tetragonal TlNd₄Te₃ (space group I4/mmm) / r2SCAN+rVV10 / density 7.59 g/cm³ / energy above competing phases -11 meV/atom / states at Fermi level 0.31 per eV per atom
hexagonal W₅N₆ (space group P6₃/mcm) / r2SCAN+rVV10 / density 14.50 g/cm³ / energy above competing phases -3 meV/atom / cohesive energy 7.01 eV/atom / states at Fermi level 0.07 per eV per atom
tetragonal Nd₅AlSe₄ (space group I4/m) / r2SCAN+rVV10 (remark: 89% if the elements aren't told apart) / share of the equilibrium shape on its main form of face 55 %
Ta4In (space group R-3m), slab: large / DFT-r2SCAN / adsorption energy of H by r2SCAN -0.92 eV